Calculated properties

L12 CoPt3, Sn_Pt, 1 in 24 by SevenNet-l3i5 (machine-learned potential) -> substitution energy -0.40 eV
NbTe4Zr [P-3m1, #164], Ta_Nb, 1 in 4 by PET-OMat-S (machine-learned potential) (remark: doubtful: it includes the strain energy of another functional's geometry) -> substitution energy 0.28 eV